Calculations on Al6 Cu1 Ir3 in P3m1 (+2% equibiaxial strain in (0001)) with DFT (r2SCAN) yield an atomic volume of 15.8 Å³/atom.

Calculations on Ni1 P1 V6 in P-3 with PET-OMat-S (machine-learned potential) yield an atomic volume of 12.5 Å³/atom.

Calculations on TaCo4Cu in F-43m with PET-OMat-S (machine-learned potential) yield an atomic volume of 12.0 Å³/atom.

With PET-OMat-S (machine-learned potential), we obtain for Ca2 Pt1 Rh1 Si2 in P2_1/m (-0.75% equibiaxial strain in (001)) an atomic volume of 19.9 Å³/atom.